formula  case  theory  remark  result
single Pt atom on free-standing graphene with a 3-atom vacancy cluster (trivacancy)  -  r²SCAN+rVV10  this method missed its lab check  binding energy (at its deepest site, against the free atom, positive if bound) 8.74 eV; energy relative to bulk Pt (at its deepest site) -2.63 eV; energy relative to an adatom on the pristine sheet (at its deepest site) -6.99 eV
Hf_Al substitutional defect at the 180° DW on (10-10) in wz-AlN  defect of charge +1 at the zigzag IDB*, one per 92 Å² of wall, crystal biaxially strained by -2% in the basal plane  PBEsol on r²SCAN+rVV10 geometries  not checked against measurements; uncorrected for its images' field, which can attract the wall  binding energy to the wall (positive if they attract) 0.023 eV; size of its energy difference between the two domains 0.000 eV
pair of neutral Ag and Te atoms in vacuum  lowest-energy electronic solution found, classical scattering integral over the repulsive part of the pair potential, energy as ECM  scalar-relativistic MP2  not checked against measurements  momentum-transfer cross section (at 100 eV) 5.36 Å²; momentum-transfer cross section (at 300 eV) 3.55 Å²
an extra Al atom in amorphous TeO2  charge +3, mean over cells  DFT (r2SCAN)  not checked against measurements; a learned potential made the glass; a saddle is unconfirmed; a lower path may be missing  barrier to migrate 10 Å from its lowest site 2.98 eV